ZrSi₂ (zirconium disilicide) (Cmcm), dissolved Ru, rich limits set by the pure elements or spontaneous vacancies, ignoring other compounds; r²SCAN (remark: this method missed its lab check); Zr-rich equilibrium activation enthalpy of diffusion via V_Zr, with its most stable site as the zero of energy: 9.91 eV; activation energy for Zr-vacancy-mediated diffusion at equilibrium under Si-rich conditions, referenced to the most stable site: 6.74 eV